First-principles data

r2SCAN, for the best-conducting or the mean polarisation predicts that MgIn [Fd3̄m] has a lowest plasmon resonance energy (max-conductivity or avg. polarization) of 11.35 eV.
r2SCAN, for the best-conducting or the mean polarisation gives Li₅MgHf₁₈N₂₄ [P3̄m1] a lowest plasmon resonance energy (max-conductivity or avg. polarization) of 1.98 eV.
r2SCAN, for the best-conducting or the mean polarisation predicts that Li₄MgZr₁₅N₂₀ [P4/m] has a lowest plasmon resonance energy (max-conductivity or avg. polarization) of 1.80 eV.
r2SCAN, for the best-conducting or the mean polarisation predicts that BaSrLa2O4 [P4/mmm] has a lowest plasmon resonance energy (max-conductivity or avg. polarization) of 2.19 eV.
r2SCAN, for the best-conducting or the mean polarisation gives CaScO2 [Fd-3m] a lowest plasmon resonance energy (max-conductivity or avg. polarization) of 2.80 eV.
r2SCAN, for the best-conducting or the mean polarisation predicts that K4PdAu5 [C2/m] has a lowest plasmon resonance energy (max-conductivity or avg. polarization) of 6.53 eV.
r2SCAN, for the best-conducting or the mean polarisation predicts that Cs₈Rb₉O₄ [P3̄] (wavelength: 633, thickness: 10) has a lowest plasmon resonance energy (max-conductivity or avg. polarization) of 2.38 eV.
r2SCAN, for the best-conducting or the mean polarisation gives Mg₁₃Ti₅O₁₂N₆ [C2/m] a lowest plasmon resonance energy (max-conductivity or avg. polarization) of 1.81 eV.
r2SCAN, for the best-conducting or the mean polarisation gives TiW₃ [Fm3̄m] (remark: above a zero of ε1 at 1.90 eV that is too damped to count) a lowest plasmon resonance energy (max-conductivity or avg. polarization) of 15.47 eV.
PBEsol, for the best-conducting or the mean polarisation gives Nb₅N₆ [P6₃/mcm] (wavelength: 633, thickness: 10) (remark: above a zero of ε1 at 0.62 eV that is too damped to count) a lowest plasmon resonance energy (max-conductivity or avg. polarization) of 14.97 eV.
r2SCAN, for the best-conducting or the mean polarisation predicts that BaLaCu₂O₆ [Fm3̄m] has a lowest plasmon resonance energy (max-conductivity or avg. polarization) of 3.67 eV.
r2SCAN, for the best-conducting or the mean polarisation predicts that TaSe3 [Pnma] (remark: above a zero of ε1 at 2.41 eV that is too damped to count) has a lowest plasmon resonance energy (max-conductivity or avg. polarization) of 21.05 eV.
r2SCAN, for the best-conducting or the mean polarisation gives orthorhombic ReO₂ (wavelength: 1550, thickness: 10) a lowest plasmon resonance energy (max-conductivity or avg. polarization) of 0.82 eV.
r2SCAN, for the best-conducting or the mean polarisation predicts that Lu₂Sc₄SiS₅ [Cmcm] (remark: above a zero of ε1 at 1.83 eV that is too damped to count) has a lowest plasmon resonance energy (max-conductivity or avg. polarization) of 18.81 eV.
r2SCAN, for the best-conducting or the mean polarisation predicts that MgAgSn [F4̄3m] has a lowest plasmon resonance energy (max-conductivity or avg. polarization) of 1.95 eV.
r2SCAN+rVV10, for the best-conducting or the mean polarisation predicts that Li₄CuHgGe₂ [P4̄m2] (remark: above a zero of ε1 at 1.62 eV that is too damped to count) has a lowest plasmon resonance energy (max-conductivity or avg. polarization) of 13.61 eV.
r2SCAN+rVV10, for the best-conducting or the mean polarisation predicts that Sc₃In₂Te₆ [C2/m] (remark: above a zero of ε1 at 0.58 eV that is too damped to count) has a lowest plasmon resonance energy (max-conductivity or avg. polarization) of 15.21 eV.
PBEsol, for the best-conducting or the mean polarisation gives Sr₂LaO₃ [I4/mmm] (wavelength: 633, thickness: 10) a lowest plasmon resonance energy (max-conductivity or avg. polarization) of 1.91 eV and a ħω at interband Im ε = 1 (best-conducting or mean polarization) of 2.28 eV.
r2SCAN, for the best-conducting or the mean polarisation gives NaCa₃Nb₄O₁₂ [Pm] a lowest plasmon resonance energy (max-conductivity or avg. polarization) of 1.95 eV.
PBEsol, for the best-conducting or the mean polarisation gives Pr2ZnGe4 [Pnma] (wavelength: 633, thickness: 10) a lowest plasmon resonance energy (max-conductivity or avg. polarization) of 14.68 eV.
r2SCAN, for the best-conducting or the mean polarisation predicts that Ta2Zn3Al14Si [R-3m] has a lowest plasmon resonance energy (max-conductivity or avg. polarization) of 16.65 eV.
r2SCAN, for the best-conducting or the mean polarisation gives Ca₁₁Bi₂O₁₁ [Pmna] (remark: above a zero of ε1 at 0.40 eV that is too damped to count) a lowest plasmon resonance energy (max-conductivity or avg. polarization) of 2.69 eV.
r2SCAN, for the best-conducting or the mean polarisation predicts that Sc₃ON₂ [Immm] has a lowest plasmon resonance energy (max-conductivity or avg. polarization) of 2.14 eV.
PBEsol, for the best-conducting or the mean polarisation predicts that Nb2Be17 [R-3m] (wavelength: 633, thickness: 10) (remark: above a zero of ε1 at 1.59 eV that is too damped to count) has a lowest plasmon resonance energy (max-conductivity or avg. polarization) of 19.45 eV.